Simulation summary

free-standing HfO2 slab (parent phase: monoclinic P21/c, orientation: (111), cation layers: 2), 4 H2O adsorbed on each surface per 49 Å² cell / one-shot HSE06 on r2SCAN+rVV10 orbitals and geometries (remark: not checked against measurements; sensitive to the arrangement of H; the k-mesh can miss a band edge) / ionisation energy (mean of both faces): 7.24 eV / electron affinity (mean of both faces): 0.91 eV / calculated band gap (counting any surface states): 6.33 eV
free-standing ZrO2 slab (parent phase: monoclinic P21/c, orientation: (011), cation layers: 8), 2x1 slab supercell without adsorbates / one-shot HSE06 on r2SCAN+rVV10 orbitals and geometries (remark: this method missed its lab check; the k-mesh can miss a band edge) / ionisation energy (from the bulk band edge, mean of both faces): 7.02 eV
a free-standing (101) film of 4 cation layers cut from tetragonal (P42/nmc) Hf0.5Zr0.5O2, indexed on a 3.6 × 3.6 × 5.2 Å cell, Hf and Zr in alternate planes, bare / one-shot HSE06 on r2SCAN+rVV10 orbitals and geometries (remark: this method missed its lab check; the k-mesh can miss a band edge) / ionisation energy (from the bulk band edge, face with the higher vacuum level): 8.36 eV / ionisation energy (from the bulk band edge, face with the lower vacuum level): 8.34 eV